rhodium interstitial in amorphous Si₂N₂O, charge state -1, averaged over the lowest-energy site in each cell | r2SCAN meta-GGA (remark: this method missed its lab check; a learned potential made the glass) | nearest-neighbour distance from Rh 2.13 Å
rhodium interstitial in amorphous La₂Si₂O₇, charge state +3, averaged over the lowest-energy site in each cell | r2SCAN meta-GGA (remark: this method missed its lab check; a learned potential made the glass) | nearest-neighbour distance from Rh 1.89 Å